the reaction Ru(acac)2* + H* → Ru(acac)* + Hacac* on Ru(10-11), Hacac: acetylacetone (enol), acac: acetylacetonate by r2SCAN+rVV10//rev-vdW-DF2 (remark: the same calculation in rev-vdW-DF2 missed its lab check; only an estimate, as no saddle converged) → transition-state energy relative to the separately adsorbed reactants 2.10 eV
reaction H$_{2}$O$_{2}$* + Cl* → OOH* + HCl* on the Ni(111) surface by rev-vdW-DF2 (remark: this method missed its lab check; only an estimate, as no saddle converged; a reactant or product has no intact minimum) → transition-state energy relative to the separately adsorbed reactants 0.98 eV
conversion of surface-bound cyclo[CH$_{2}$CHCHCHCHCHCHCH] to cyclo[CHCHCHCHCHCHCHCH] by O adatoms, with OH* as co-product, on Cu(111) by r2SCAN+rVV10//rev-vdW-DF2 (remark: the same calculation in rev-vdW-DF2 missed its lab check) → transition-state energy relative to the separately adsorbed reactants 0.58 eV
reaction MoO$_{2}$Cl$_{2}$* + Zn* → MoO$_{2}$Cl* + ZnCl* on Mo(110) precovered with 14.3 Zn per nm², lateral cell area: 1.12 nm² by optB88-vdW//rev-vdW-DF2 (remark: the same calculation in rev-vdW-DF2 missed its lab check on clean surfaces' barriers; the barrier may be too low, as DFT didn't follow the whole path; DFT didn't follow the whole path) → transition-state energy relative to the separately adsorbed reactants 0.08 eV